Within HSE06, La₃SbO₃(100) in C2/m (O termination above La₂Sb, from the bulk band edges) is found to have an E_vac − E_VBM of 2.75 eV.
The (112) surface of Hf3GeO8 in I-42m (ending in 2 O over O, from the bulk band edges) was studied in r²SCAN, where its E_vac − E_VBM equals 7.84 eV.
X1-lutetium orthosilicate(001) (O termination above a half-occupied layer of Lu₂Si₂O₂, O, O and O, from the bulk band edges) was studied in r²SCAN, where its E_vac − E_VBM equals 8.07 eV.
The (110) surface of Gd3Al5O12 in Ia-3d (ending in half a plane of Al over O, from the bulk band edges) was studied in HSE06, where its E_vac − E_VBM equals 8.01 eV.
KMo₂O₂Cl₇(001) in C2/c (Cl termination above Cl, from the bulk band edges) was studied in r²SCAN+U+rVV10, where its E_vac − E_VBM equals 7.69 eV.
C₁₂H₁₀MgO₅S(021) in C2/c (2 H termination above a half-occupied layer of H₂O₂ and C₂HO, from the bulk band edges) was studied in HSE06, where its E_vac − E_VBM equals 6.30 eV.
monoclinic copper germanium sulphide(010) (a half-occupied layer of Cu₂S₂ termination above CuGeS₂, from the bulk band edges) was studied in HSE06, where its E_vac − E_VBM equals 5.65 eV.
Within HSE06, NaCl-type strontium monotelluride(100) (SrTe termination above SrTe, from the bulk band edges) is found to have an E_vac − E_VBM of 4.92 eV.
The (110) surface of Tl4Nb2S11 in P-1 (ending in TlS3 over Tl, from the bulk band edges) was studied in HSE06, where its E_vac − E_VBM equals 5.28 eV.
La₂FeAlO₆(112̄0) in R3̄ (O termination above O and O, from the bulk band edges) was studied in r²SCAN+U, where its E_vac − E_VBM equals 6.23 eV.
AgAlTeSe(110) in I2₁2₁2₁ (AgAlTe₂ termination above Se, from the bulk band edges) was studied in HSE06, where its E_vac − E_VBM equals 6.06 eV.
Within r²SCAN+rVV10, MgCdTe₂(010) in Amm2 (a half-occupied layer of CdTe termination above MgTe, from the bulk band edges) is found to have an E_vac − E_VBM of 5.16 eV.